Computed values

## (100)-oriented PtPd6Au2 surface (C2/m, monoclinic), 4.2 Å film
r2SCAN meta-GGA results
electron work function: 4.98 eV

## chalcopyrite zinc germanium arsenide, rhodium atom occupying a zinc lattice site, 1 in 8
BEEF-vdW results
theoretical E_LUMO − E_HOMO: 0.000 eV

## wurtzite ZnSe (P63mc), Ag substituting for Zn, 1 in 18
DD-RSH-CAM results
remark: doubtful
M_tot per cell: 1 μB

## (100)-oriented Au2SnBi surface (Pmmn, orthorhombic), 11.0 Å film
HISS+SOC results
electron work function: 4.45 eV

## (101)-oriented BaAl2Te4 surface (P4/nbm, tetragonal), 7.8 Å film
N12 results
remark: doubtful: it includes the strain energy of another functional's geometry
surface energy: 0.39 J/m²

## YSc3In2N6 (P2/m, monoclinic), arsenic atom occupying a nitrogen lattice site (next to 4 In and 2 Sc), 1 in 12
HSE06 hybrid DFT results
theoretical widest gap in the density of states around E_F: 1.361 eV
theoretical E_LUMO − E_HOMO: 1.361 eV

## MnPd4 (I4/m, tetragonal)
DFT (PBEsol) results
remark: not the ground state
DOS within ~0.2 eV of E_F: 1.136 states/eV per atom
spin polarization P close to the Fermi level: 18.43 %
VRH shear modulus G: 58.41 GPa
E_VRH: 158.2 GPa
C11: 247.8 GPa
C12: 137.5 GPa

## HfP2O6F2 (P-3m1, trigonal), two-dimensional structure, 1 layer
HISS+SOC results
theoretical direct gap E_g,dir: 7.897 eV

## FeIrGa (P-62m)
PET-OMat-S (machine-learned potential) results
minimum optical phonon frequency ω_min at the Γ point (imaginary modes negative): 59.15 cm^-1

## (11-20)-oriented Li2UN2 surface (P-3m1, trigonal), 5.2 Å film
PBEsol+D4 results
net spin moment: 0.14 μ_B/atom

## Cr8Ru (I4/mmm)
MACE-MPA-0 (machine-learned potential) results
C44: 102.7 GPa
VRH Poisson's ratio: 0.260
longitudinal sound velocity v_l (polycrystalline): 6.662 km s⁻¹
shear sound speed (polycrystalline): 3.796 km s⁻¹
θ_D^el: 548.0 K

## ScPdSi (Pnma, orthorhombic)
r2SCAN meta-GGA results
DOS within ~0.4 eV of E_F: 0.528 states/eV per atom

## La3Pd3Ge, slab cut parallel to the (010) plane, about 9 Å thick (on the ordered crystal's own axes), with Y for the outermost La
HSE06 hybrid DFT results
DOS within ~0.2 eV of E_F: 0.542 states/eV per atom

## SiSn (P63mc), (11-20) surface, 8.4 Å film, hydrogen-capped
r2SCAN meta-GGA results
theoretical band gap E_g: 1.76 eV

## ordered Hf0.875Ti0.125C (P4/mmm, tetragonal), phosphorus atom occupying a carbon lattice site (site 1 of 4), 1 in 16
v2-sregTM results
DOS within ~0.4 eV of E_F: 0.152 states/eV per atom

## ZrW4O12 (I4/mmm, tetragonal), tantalum atom occupying a tungsten lattice site, 1 in 8
r2SCAN meta-GGA results
a-axis lattice constant: 7.636 Å
lattice parameter c: 7.325 Å
average of the 6 shortest interatomic distances from the doping site: 1.975 Å
lattice volume change on a per-atom basis: 0.355 %